DFT results

Task: estimate the DFT-PBEsol result for SSe2TeZn4 (No. 25) (at 2 GPa) (remark: doubtful).
Answer: long-wavelength refractive index n∞ averaged over polarisation directions 2.761

Task: estimate the DFT-PBEsol result for ZnCdSeTe (P3m1) (remark: doubtful).
Answer: long-wavelength refractive index n∞ averaged over polarisation directions 2.909

Task: estimate the DFT-PBEsol result for CGeO4 (No. 82).
Answer: long-wavelength refractive index n∞ averaged over polarisation directions 1.764 and optical birefringence (extraordinary minus ordinary) 0.009

Task: estimate the DFT-PBEsol result for MgCdSeTe (P3m1) (remark: doubtful).
Answer: long-wavelength refractive index n∞ averaged over polarisation directions 2.583